We ran r2SCAN on arsenic replacing oxygen in t-HfO$_2$ and found that its minimum As–O interatomic distance in charge state +7 is 1.77 angstrom, its As dopant offset from the lattice site at q = +7 is 1.67 angstrom, its minimum As–O interatomic distance in charge state +5 is 1.78 angstrom, its As dopant offset from the lattice site at q = +5 is 1.57 angstrom, its minimum As–O interatomic distance in charge state +1 is 1.94 angstrom and its As dopant offset from the lattice site at q = +1 is 0.46 angstrom.